Computed values

Hf3TiN4 (space group Pm-3m), neutral Ti monovacancy, 32-site supercell, all Δμ = 0 relative to the elemental phases by MACE-MPA-0 (machine-learned potential) => defect formation enthalpy ΔH_f 1.69 eV
GaAlN2 (space group P3m1), neutral Ga-on-Al antisite defect, -2% biaxial (0001) strain, 36-atom supercell, elemental reference states by DFT (LDA) (remark: doubtful: it includes the strain energy of another functional's geometry) => defect formation enthalpy ΔH_f 1.84 eV
Bi2O2Se (space group I4/mmm), neutral Bi-on-Se antisite, 25-atom cell, from the pure elements by DFT-PBEsol (remark: doubtful: it includes the strain energy of another functional's geometry) => defect formation enthalpy ΔH_f 2.52 eV
Ga3P2Sb (space group I-4m2), neutral Ga-on-P antisite defect, 30-site supercell, all Δμ = 0 relative to the elemental phases by DFT (LDA) (remark: doubtful: it includes the strain energy of another functional's geometry) => defect formation enthalpy ΔH_f 1.82 eV
α-TiBr3, neutral O interstitial defect, Ti-rich case, periodic cell with 32 atoms by SevenNet-l3i5 (machine-learned potential) (remark: doubtful: it includes the strain energy of another functional's geometry) => defect formation enthalpy ΔH_f -1.70 eV
Zr3CN (space group R3c), neutral C-on-N antisite defect, 30-site supercell, all Δμ = 0 relative to the elemental phases by DFT-r2SCAN => defect formation enthalpy ΔH_f 2.06 eV
MgPbSeTe (space group R3m), neutral Se monovacancy, 28-site supercell, all Δμ = 0 relative to the elemental phases by SevenNet-l3i5 (machine-learned potential) => defect formation enthalpy ΔH_f 2.10 eV
InCuGa2O4 (space group P-6m2), neutral In-on-Cu antisite, 32-atom cell, from the pure elements by DFT-PBEsol => defect formation enthalpy ΔH_f 0.77 eV
InGa2Al3N6 (space group Pm), neutral N-on-Al antisite defect (site 3 of 3), 24-site supercell, all Δμ = 0 relative to the elemental phases by DFT-PBEsol => defect formation enthalpy ΔH_f 8.37 eV
GeSi2N4 (space group Pm), neutral Ge monovacancy (site 2 of 2), 28-site supercell, all Δμ = 0 relative to the elemental phases by DFT-PBE => defect formation enthalpy ΔH_f 8.60 eV
CdZnO2 (space group Cm), neutral Zn self-interstitial, +3% biaxial strain in the (10-10) plane of the ordered structure, 36-atom supercell, referenced to the pure elements by SevenNet-0 (machine-learned potential) => defect formation enthalpy ΔH_f 0.64 eV
TiSiO4 (space group Pnc2), neutral O vacancy (next to 1 Si and 2 Ti), 24-atom cell, from the pure elements by revPBE (remark: doubtful: it includes the strain energy of another functional's geometry) => defect formation enthalpy ΔH_f 5.01 eV
Hf4CN3 (space group Cmmm), neutral N vacancy (site 1 of 2), 32-atom cell, from the pure elements by DFT-PBEsol => defect formation enthalpy ΔH_f 3.28 eV
alpha-PbO (space group P4/nmm), neutral Pb monovacancy, O-rich chemical potentials, 32 atoms per supercell, biaxial ε_∥ = -1.5% in (001) by DFT-PBEsol (remark: doubtful: it includes the strain energy of another functional's geometry) => defect formation enthalpy ΔH_f 1.60 eV
TiMoS4 (space group P-6m2), neutral Ti monovacancy, 24-site supercell, all Δμ = 0 relative to the elemental phases by revPBE (remark: doubtful: it includes the strain energy of another functional's geometry) => defect formation enthalpy ΔH_f 4.66 eV
Si2N2O (space group Cmc21), neutral N vacancy, 30-atom cell, from the pure elements by DFT-r2SCAN (remark: doubtful: it includes the strain energy of another functional's geometry) => defect formation enthalpy ΔH_f 6.07 eV